DFT results

According to r2SCAN, Mn4Al3Si5 (C2, #5) has a calculated density of 5.12 g/cm³, an E_hull (compound itself excluded from the hull) of 91 meV per atom and a cohesive energy per atom of 4.13 eV per atom.
According to r2SCAN+rVV10, TcCCl7 (Amm2) has a cell volume per atom of 28 Å3/atom.
At the r2SCAN+rVV10 level, Mg2Sc2Se5 (P-1, #2) shows a calculated density of 4.38 g/cm³, an E_hull (compound itself excluded from the hull) of 12 meV per atom and a cohesive energy per atom of 4.58 eV per atom.
According to r2SCAN, Te2S5 (P2_12_12_1, #19) has a calculated E_g^dir of 1.75 eV.
According to r2SCAN+U fit to orders, Sr2Ni2O5 (Pbam, #55) has a magnon bandwidth from energy mapping of 727 meV, a Weiss temperature θ from a fit to spin-configuration energies of 729 K, a mean-field T_C from exchange constants fitted to the energies of magnetic configurations of 729 K and a spin-wave stiffness D from energy mapping of 714 meV Å².
At the r2SCAN level, CaZr2S3 (P6_3/mmc, #194) shows a calculated density of 4.64 g/cm³, an E_hull (compound itself excluded from the hull) of 95 meV per atom, a cohesive energy per atom of 5.67 eV per atom and a total DOS at the Fermi energy of 0.05 per eV per atom.
According to r2SCAN+rVV10, the (22-1) surface of Cs4ON10 (C2) (remark: perhaps lowered by a distortion) has a specific surface energy of 0.3 J/m^2.
According to r2SCAN, HgZnF4 (C2/c, #15) has a net spin moment of 0.0 μB/atom.
At the r2SCAN+rVV10 level, ScAlP2 (Pmm2, #25) shows a net spin moment of 0.0 μB/atom.
According to GW (G0W0@HSE06), KTlBiF6 (Pmmm, #47) has a calculated energy gap of 4.8 eV.
According to r2SCAN+U, CaMg12V5O18 (Cm) has a formation energy per atom of -2.8 eV per atom.
According to r2SCAN, Cr7Ge (P4/nmm, #129) has a net spin moment of 0.2 μB/atom.